| compound | system | method | remark | arithmetic mean of the unsigned ⁶⁷Zn quadrupole couplings C_Q (eQV_zz/h) at 24 such zinc sites [MHz] | minimum absolute nuclear quadrupole coupling constant C_Q of zinc-67 among 24 sites where that atom is zinc [MHz] | largest absolute ⁶⁷Zn quadrupole coupling constant C_Q among 24 sites occupied by Zn [MHz] | site-to-site variation in the absolute ⁶⁷Zn quadrupole coupling constant C_Q (1σ, 24 zinc sites) [MHz] | size of the quadrupole coupling C_Q of ⁶⁷Zn, mean over the 20 sites where it's bonded to 3 O [MHz] |
|---|---|---|---|---|---|---|---|---|
| amorphous InGaZnO4 | metal with a share of the trapped electrons at interstitial H (charge -1; with two electrons trapped on metals) | r2SCAN | such values missed their lab check; a learned potential made the glass; some sites may ionize in a larger cell; some sites aren't minima in HSE06; most sites include a lasting rearrangement of the glass; most sites are probably less stable than at charge +1 | 22.6 | 12.1 | 47.0 | 8.5 | 22.7 |